DFT results

[HSE06] wurtzite GaN (P63mc), Mn on Ga's site next to interstitial N, charge +1, spin 2, about Cs symmetry, nucleus: Ga with 4 N at 1.94 to 1.97 Å, 3.16 Å from the atom with the most spin, mean of 2 alike (remark: a state with opposed spins is lower; not HSE06's ground state): local spin population from Voronoi analysis = 0.005 electrons, s-projected spin magnetization within the atom's PAW sphere = 0.003 electrons, local p-channel spin population (PAW-sphere projection) = 0.002 electrons
[PBEsol on HSE06 geometries] HZO (Pc), aluminum-lanthanum pair (AlZr–LaZr), polar orthorhombic phase, Hf and Zr in alternate (001) planes, charge -1, spin 1/2, about C1 symmetry, nucleus: Zr with 7 O at 2.06 to 2.22 Å, 2.15 Å from the atom with the most spin (remark: this charge is never the stable one): quadrupolar coupling constant of ⁹¹Zr = -15.5 MHz, local spin population from Voronoi analysis = -0.007 electrons
[transition-state theory on HSE06-D3(BJ)//r2SCAN+rVV10 with a ωB97M-V cluster correction] α-cristobalite SiO2(101) with 4.9 NH2 per nm², etch step (*O)2SiF2 + HCl(g) → (*O)SiClF2 + *OH (HCl breaking the Si-O back bond; once the site has reacted with 1 HF), 1.63 nm² cell (remark: r2SCAN+rVV10 missed its lab check on barriers; a proton is already shared or passed in the adsorbed state; the surface is metastable, as it has a lower form): common logarithm of the rate coefficient in s⁻¹ for crossing the barrier from the adsorbed state at 25 °C = -14.8, common logarithm of the rate coefficient in s⁻¹ for crossing the barrier from the adsorbed state at 250 °C = -3.1, common logarithm of the rate coefficient in s⁻¹ for crossing the barrier from the adsorbed state at 600 °C = 3.1
[LAK on r2SCAN geometries] amorphous In-Ga-Zn oxide (In:Ga:Zn = 1:4:1), H atom (neighbours Ga at 1.54 Å (which has 3 O); nearest O at 2.31 and 2.63 Å) at an O vacancy with one H 2.0 Å away (charge -1; as H on metal; the missing O was bonded to 1 In and 2 Ga; the metals nearest to the vacant site are Ga at 1.5 Å, In at 1.6 Å, Ga at 2.3 Å, Ga at 3.3 Å and Zn at 3.6 Å) (remark: such values missed their lab check, which had only other elements; a learned potential made the glass; metals trap two of the electrons, and in HSE06 such forms are almost never as stable as charge +1): ²H C_Q = 0.083 MHz, quadrupole asymmetry parameter η = 0.08